First-principles data

- clean TiN(100), Mo(CO)6 adsorbed on a full inhibitor layer of 1,3-dimethylimidazol-2-ylidene (bound by IMe → C5H7N2* + ½ H2; 3.4 per nm²), 1.78 nm² cell: transition-state theory on optB88-vdW//r²SCAN+rVV10 (remark: not checked against measurements; its electronic state is in doubt; the adsorbed precursor is ionized, so this holds only at about one per cell; with estimated vibrations) Arrhenius activation energy of molecular desorption (250 °C) 0.90 eV, log10 of the rate constant of molecular desorption in s⁻¹ (150 °C) 5.7, log10 of the rate constant of molecular desorption in s⁻¹ (250 °C) 7.8, log10 of the rate constant of molecular desorption in s⁻¹ (350 °C) 9.1
- clean Ru(0001) surface, tricarbonyl(trimethylenemethane)ruthenium adsorbed on a full inhibitor layer of (tert-butyl)(dimethylamino)dimethylsilane (bound by SiMe2(tBu)(NMe2) → SiC8H20N* + ½ H2; 1.9 per nm²), less one molecule per cell,, 1.57 nm² cell, gas at 10 Pa: transition-state theory on rev-vdW-DF2//r²SCAN+rVV10 (remark: not checked against measurements; with estimated vibrations) log10 of the equilibrium fractional coverage by the intact molecule, ignoring reactions (250 °C) 0.0
- bare Ge(100) in the p(2×2) buckled-dimer reconstruction, reaction Si2H6 → SiH2(SiH3)* + H*, 1.28 nm² cell: optB88-vdW//r²SCAN+rVV10 (remark: r2SCAN+rVV10 missed its lab check on barriers; a lower path may exist) activation barrier (from the adsorbed state) 0.65 eV, transition-state energy (relative to the separated reactants) 0.09 eV
- amorphous SiO2 film surface with an areal OH density of 4.1/nm², reaction AlH3(NMe3) → AlH3* + NMe3 (AlH3(NMe3) = trihydrido(trimethylamine)aluminium), 1.45 nm² cell: optB88-vdW//r²SCAN+rVV10 (remark: not checked against measurements; one patch of a glass that a learned potential made; the slab has a lower form) reaction energy (from the separated reactants to the adsorbed products) -0.56 eV, reaction energy (from the separated reactants to the separated products) 0.18 eV, desorption energy of the gaseous product 0.74 eV
- clean a-HfO2 surface, reaction Ru(dmbd)(CO)3 → RuC9H10O3* (in which its C bonds to the surface's O; Ru(dmbd)(CO)3 = tricarbonyl(2,3-dimethylbutadiene)ruthenium), 1.19 nm² cell: rev-vdW-DF2//r²SCAN+rVV10 (remark: not checked against measurements; one patch of a glass that a learned potential made) reaction energy (from the separated reactants to the adsorbed products) -1.19 eV
- clean Cu(111) surface, reaction [C4H7O2]* + Ru(tmm)(CO)3 → [C4H7O2]Ru(tmm)(CO)2* + CO (Ru(tmm)(CO)3 = tricarbonyl(trimethylenemethane)ruthenium) at a full inhibitor layer of butanoic acid (bound by nPrCOOH → C4H7O2* + ½ H2; 6.1 per nm²), less one molecule per cell,, 1.48 nm² cell, gas at 10 Pa: transition-state theory on rev-vdW-DF2//r²SCAN+rVV10 (remark: not checked against measurements; an unconfirmed saddle; the separated products may be too high; with estimated vibrations) log10 of the net rate per site in s⁻¹, ignoring competing reactions (150 °C) -27.2, log10 of the net rate per site in s⁻¹, ignoring competing reactions (250 °C) -22.2, log10 of the net rate per site in s⁻¹, ignoring competing reactions (350 °C) -18.8
- clean W(110) surface, tetrakis(dimethylamido)hafnium adsorbed on a full inhibitor layer of tris(dimethylamino)(methyl)silane (bound by SiMe(NMe2)3 → SiC5H15N2* + C2H6N*; 1.3 per nm²), less one molecule per cell,, 1.48 nm² cell: optB88-vdW//r²SCAN+rVV10 (remark: not checked against measurements) molecular adsorption energy (negative if bound) -1.70 eV
- a-Si2N2O surface with 1.7 NH2 nm⁻², 3.4 OH nm⁻² and 3.4 NH nm⁻², reaction O-[C3H9Si]* + Hf(NMe2)4 → O-Hf(NMe2)3* + [C3H9Si]NMe2 (Hf(NMe2)4 = tetrakis(dimethylamido)hafnium) at a full inhibitor layer of (dimethylamino)trimethylsilane (bound by SiMe3(NMe2) + H* → SiC3H9* + C2H7N; 2.5 per nm²), 1.18 nm² cell, gas at 10 Pa: transition-state theory on HSE06-D3(BJ)//r²SCAN+rVV10 (remark: not checked against measurements; an unconfirmed saddle; its edge-sharing tetrahedra may be unusually reactive; one patch of a glass that a learned potential made; the slab has a lower form; with estimated vibrations) log10 of the net rate per site in s⁻¹, ignoring competing reactions (150 °C) -35.5, log10 of the net rate per site in s⁻¹, ignoring competing reactions (250 °C) -30.5, log10 of the net rate per site in s⁻¹, ignoring competing reactions (350 °C) -27.0